Calculated properties

Calculations on AlGaIn2N4 (Pm, no. 6) (-1% [010] uniaxial strain) with GLLB-SC yield a calculated band gap of 1.53 eV.
With DFT-PBE, we obtain for FeRu (R-3m, no. 166) (remark: not the ground state) a calculated band gap of 0.00 eV.